DFT results

Mn16Rh15GaSi16 (Cm) was studied in r2SCAN, where its largest atomic magnetic moment equals 3.78 Bohr magnetons, its Js equals 1.04 T, its magnitude of the spin polarisation of the Fermi-level density of states equals 39 % and its magnetic energy difference ΔE = E_other − EFM (lowest-energy other order) equals 9 meV per magnetic atom.

orthorhombic Ag₃GaLa₄ (Amm2) was studied in r2SCAN, where its V/N equals 28 Å^3/atom.

Within r2SCAN, trigonal GeMgO₆Te(0001) (P312) is found to have an E_surf of 0.9 J/m².

monoclinic HgS₃Zn₂ (Cc) was studied in HSE06, where its calculated minimum direct energy gap equals 2.16 eV.

monoclinic BiCaScSe₄ (P2/m) was studied in r²SCAN+rVV10, where its modulus of rigidity equals 31 GPa and its tensile modulus equals 77 GPa.

Within r²SCAN+rVV10, rhombohedral Dy₅Se₄ (R-3m) (remark: 4f moments left out) is found to have a net magnetic moment μ of 0.0 μ_B/atom.

Within HSE06, monoclinic Cu₂GeSe₃TeZn (Cm) is found to have a calculated minimum direct energy gap of 0.66 eV.

monoclinic Al₂CaO₄ (P2₁/m) was studied in HSE06, where its calculated E_gap equals 6.9 eV.

Within r2SCAN, orthorhombic Ag₂PbS₃(110) (Cmc2₁) is found to have an E_surf of 0.1 J/m².

Within r²SCAN+rVV10, orthorhombic S₅Sm₂Zr (Pnma) is found to have a crystallographic density Dx of 5.51 g/cm3 and a formation energy with respect to competing phases of -53 meV per atom.

In the lab, AgGdSe2 (tetragonal, AgYbS2 type, I41md) shows a density of 7.03 g/cm³ (X-ray). Within r2SCAN, rhombohedral AgGdSe₂ (R-3m) is found to have a crystallographic density Dx of 7.17 g/cm3, a formation energy with respect to competing phases of 42 meV per atom and a cohesive energy of 4.35 eV per atom.

Within r²SCAN+rVV10, monoclinic As₇In₂₄Te₂₄W (Cm) is found to have a modulus of rigidity of 17 GPa and a tensile modulus of 42 GPa.

Within r²SCAN+rVV10, Ba3GaAs3 (Cmce) is found to have a bulk modulus B of 41 GPa.

tetragonal Ni₂Si₃Zr (I4/mmm) was studied in r2SCAN, where its calculated E_gap equals 0.0 eV.

cubic N₁₆Pa₁₅Pb (Im-3m) (NM calculation) was studied in r2SCAN, where its crystallographic density Dx equals 13.23 g/cm3, its cohesive energy equals 7.04 eV per atom and its Fermi-level density of states equals 0.561 per eV per atom.

tetragonal LiNbNiO₄ (P4₃22) was studied in HSE06 (remark: the magnetic order is undecided), where its largest atomic magnetic moment equals 1.72 Bohr magnetons and its Js equals 0.31 T.

Within r2SCAN, monoclinic HfNZr₄(71-1) (C2/c) is found to have a work function Φ of 3.3 eV.

Within DD-RSH-CAM with spin-orbit coupling, tetragonal AgLaO₄Ti (P4/nmm) is found to have a calculated smallest vertical gap relative to the band gap Eg, both from DD-RSH-CAM of 0.13 eV.

Within r²SCAN+rVV10, kesterite Ag₂SnTe₄Zn is found to have a net magnetic moment μ of 0.0 μ_B/atom.

tetragonal In₂Se₂Te (I4₁md) was studied in r²SCANh, where its calculated minimum direct energy gap equals 2.33 eV, its crystallographic density Dx equals 4.86 g/cm3 and its formation energy with respect to competing phases equals -9 meV per atom.

Within r²SCAN+U, orthorhombic LiO₄SiV (Pnma) (remark: the magnetic order is undecided) is found to have a net magnetic moment μ of 0.3 μ_B/atom.

tetragonal CuHfSi₂(113) (P4/nmm) was studied in r²SCAN+rVV10, where its E_surf equals 2.0 J/m².

3R-MoS₂(0001) was studied in band alignment (HSE06, as a correction to r²SCAN+rVV10), where its HER driving force of conduction-band electrons at pH 7 from HSE06 equals -0.16 eV, its OER driving force of photogenerated holes at pH 7 from HSE06 equals 0.17 eV and its min(HER margin, OER margin) at pH = 7 (HSE06, most stable surface) equals -0.16 eV.

Within r²SCAN+rVV10, tetragonal CoSn₂ (I4/mcm) is found to have a bulk modulus B of 112 GPa.

Within r2SCAN, tetragonal Al₂GeS(211) (I-42d) is found to have an E_surf of 0.8 J/m².

monoclinic Ba₃Ge₂S₇ (P2₁/c) was studied in r²SCAN+rVV10, where its V/N equals 27 Å^3/atom.

monoclinic InIrO₄ (P2₁/c) was studied in r2SCAN, where its crystallographic density Dx equals 8.74 g/cm3, its formation energy with respect to competing phases equals 24 meV per atom, its cohesive energy equals 4.70 eV per atom and its Fermi-level density of states equals 0.16 per eV per atom.

orthorhombic MnPaSi₂(170) (Cmcm) was studied in r²SCAN+rVV10, where its work function Φ equals 4.0 eV.

rhombohedral BiLa₃S₆ (R-3) was studied in the study of doping limits (r²SCAN, against HSE06's band edges), where its n-type dopability limit below the conduction-band minimum (CBM) equals 1.34 eV.

triclinic HgMg₈Te₁₂Zn₃ (P1) was studied in r²SCAN+rVV10, where its crystallographic density Dx equals 4.57 g/cm3, its formation energy with respect to competing phases equals 14 meV per atom and its cohesive energy equals 2.92 eV per atom.

trigonal AuHoSSe (P3m1) was studied in r²SCAN+rVV10, where its V/N equals 24 Å^3/atom.

Pt5Cu (C2/m) was studied in r2SCAN, where its ⟨γ⟩_Wulff equals 1.77 J/m², its Wulff shape flatness equals 1.012, its Wulff shape elongation equals 1.02, its Wulff shape sphericity Ψ equals 0.92 and its E_f of a 5 nm nanoparticle equals 0.146 eV per atom.